Crystal & Case & Theory & Remark & Result \\
\hline
Al at the bcc Mo Σ17 (530)[001] symmetric tilt grain boundary & Γ = 1/0.87 atoms/nm² & r²SCAN & only its sign was checked against measurements & ΔW_sep per solute atom (Rice-Wang), solute at the most stable site of either fracture surface, negative for embrittlement -1.05 eV; Δ(2γ_int), solute at its most stable site on either fracture surface -0.19 J/m² \\
S-for-Sc substitution at the CSL interface of Al3Sc(111) and Ti-terminated TiN(111) & solute coverage 1 atom per 0.87 nm², 1:4 coincidence cell, 0° rotation, TiN strained -3.4% and -3.4% & r²SCAN & this method missed its lab check; an idealized interface, with no sites tried inside the TiN; the conductor would break within itself first & Rice-Wang ΔW_sep per solute, solute retained on the cleaved Al3Sc surface (< 0 embrittling) 0.07 eV; change in Griffith work of interfacial separation due to the solute, per unit area, solute on the Al3Sc free surface after cleavage 0.01 J/m² \\
Ta at the (10-11)[1-210] symmetric tilt grain boundary in hcp Ru & one solute atom per 0.66 nm² & GGA-PBEsol & only its sign in r2SCAN was checked against measurements & ΔW_sep per solute atom (Rice-Wang), solute at the most stable site of either fracture surface, negative for embrittlement 0.09 eV \\
N at the Σ3 (112)[1-10] symmetric tilt grain boundary in bcc W & one solute atom per 0.74 nm² & GGA-PBEsol & only its sign in r2SCAN was checked against measurements & Δ(2γ_int) per solute atom in the Rice-Wang model, solute in the as-cleaved position (negative = embrittling) -0.95 eV \\